As1 Mn1 Mo1 P1 [P3m1] was studied in WC (remark: not the ground state), where its magnetic moment equals 0.44 Bohr magnetons per atom.
Within WC, FeRh2Pd [P4mm] is found to have a magnetic moment of 0.71 Bohr magnetons per atom.
Cr1 Cs1 O3 Rb1 [Cmce] was studied in PBE+U, where its magnetic moment equals 0.00 Bohr magnetons per atom.
Ag1 Co1 [Pm$\bar{3}$m] was studied in GGA-PBEsol, where its magnetic moment equals 0.85 Bohr magnetons per atom.
Bi2 Co1 Ir1 O6 [P4mm] was studied in r²SCAN, where its magnetic moment equals 0.36 Bohr magnetons per atom.
Fe1 Mg1 O2 [Pmmm] was studied in GGA-PBEsol, where its magnetic moment equals 0.00 Bohr magnetons per atom.
Within r²SCAN, Ba2 Fe1 Nb1 O6 [P4/mmm] (ordered P4/mmm structure with 67% unlike-atom pairs) is found to have a magnetic moment of 0.50 Bohr magnetons per atom.
LuAgMnO4 [Pbcm] was studied in r²SCAN, where its magnetic moment equals 0.43 Bohr magnetons per atom.